formula & system & method & remark & Co 2p3/2 BE (vs. EF, one-point calibration to experiment) [eV] \\
\hline
bare Co(0001) surface & surface Co atom (bonded to 9 Co, and to Cl of the adsorbate; level with the adsorbate-free surface's top heavy atom; one of 8 alike) beside reacted InCl3 (split into In (on Co) and 3 × Cl (on Co)), adsorbate coverage of 1.19 per nm² & PBEsol ΔSCF on r2SCAN+rVV10 geometries & its lab check passed, but had no case like this; its calibration, in a metal, may not carry over; other products may be lower; about the mean of a spin-split line & 778.13 \\